When the reaction Al(CH3CH(CH2)CH3)3* → Al(CH3CH(CH2)CH3)2* + CH3CH(CH2)CH3* on Al-terminated D023-ZrAl3(110) is calculated with harmonic transition-state theory on optB88-vdW//rev-vdW-DF2 (remark: the same calculation in rev-vdW-DF2 missed its lab check on barriers; no saddle, as the path falls straight to the products; a reactant or product has no intact minimum), the log10 of the reverse rate constant in s⁻¹ at 300 °C, per site at unit coverages is 9.8. We ran binary-encounter-Bethe (BEB) theory on G0W0 levels//ωB97X-D3(BJ) on gaseous Ti(C5Me5)H3 (name: trihydrido(pentamethylcyclopentadienyl)titanium) (remark: not checked against measurements) and found that its total cross section for ionization by electron impact at 10 eV is 0.519 Å², its total cross section for ionization by electron impact at 12 eV is 2.02 Å², its total cross section for ionization by electron impact at 15 eV is 5.32 Å², its total cross section for ionization by electron impact at 20 eV is 12.5 Å², its total cross section for ionization by electron impact at 30 eV is 22.5 Å² and its total cross section for ionization by electron impact at 50 eV is 30.3 Å².